Simulation summary

amorphous In-Ga-O with In:Ga = 1:2, interstitial H (charge -1; with two electrons trapped on metals) by r2SCAN (remark: not checked against measurements; a learned potential made the glass; with the core hole its sign may differ; some sites may ionize in a larger cell; some sites aren't minima in HSE06; most sites include a lasting rearrangement of the glass; most sites are probably less stable than at charge +1) -> scatter (1σ) of the initial-state O 1s binding-energy shift (among 33 sites, each averaged over the O other than a hydroxyl's within 4 Å of the defect, relative to the same atoms without it) 0.11 eV
amorphous Ga-Zn-O with Ga:Zn = 5:1, O vacancy holding one H (charge -1; with two electrons trapped on metals) by r2SCAN (remark: not checked against measurements; a learned potential made the glass; with the core hole its sign may differ; some sites include a lasting rearrangement of the glass) -> scatter (1σ) of the initial-state O 1s binding-energy shift (among 27 sites, each averaged over the O within 4 Å of the defect, relative to the same atoms without it) 0.06 eV
amorphous In-Ga oxide (In:Ga = 2:1), interstitial H (charge -1; with two electrons trapped on metals) by r2SCAN (remark: not checked against measurements; a learned potential made the glass; with the core hole its sign may differ; most sites may ionize in a larger cell; some sites aren't minima in HSE06; some sites include a lasting rearrangement of the glass; most sites are probably less stable than at charge +1) -> scatter (1σ) of the initial-state O 1s binding-energy shift (among 33 sites, each averaged over the O other than a hydroxyl's within 4 Å of the defect, relative to the same atoms without it) 0.11 eV
amorphous In-Ga-Zn-O (In:Ga:Zn = 2:3:1), O vacancy (charge +2) by r2SCAN (remark: not checked against measurements; a learned potential made the glass; with the core hole its sign may differ; some sites include a lasting rearrangement of the glass) -> scatter (1σ) of the initial-state O 1s binding-energy shift (among 36 sites, each averaged over the O within 4 Å of the defect, relative to the same atoms without it) 0.15 eV